DFT results

At the DFT-r2SCAN level, PdSi₂P₃ [Imm2, no. 44] shows an electric field gradient Vzz at Si of -0.89 ×10²¹ V/m² and an EFG asymmetry parameter η at the Si site of 0.59. At the DFT-r2SCAN level, TlCd2NpO6 [R3] shows a hole eff. mass (ab plane) of 4.2 m_e and a hole effective mass along the c axis of 5.4 m_e. According to DFT-r2SCAN, ScAu₂In₂ [Pmmn, no. 59] has a spectral extent of optical hyperbolicity of 0.10 eV and an average interband ε₂ between 800 and 2500 nm of 30. At the DFT-HSE06 level, BaCuFeF₇ [Cc, no. 9] shows a max abs(m) in Fe atomic spheres of 4.06 μ_B, a max abs(m) in Cu atomic spheres of 0.81 μ_B and a max abs(m) in F atomic spheres of 0.12 μ_B.